r2SCAN meta-GGA gives Gd$_{3}$Nb$_{4}$O$_{3}$ (C2/m) a density of 8.16 g/cm³, an energy above competing phases of 85 meV/atom, a cohesive energy of 6.41 eV/atom and a states at Fermi level of 0.59 per eV per atom.
r2SCAN meta-GGA gives Li2Ti2Te3 (P63/mmc) a volume of 23.5 Å³/atom.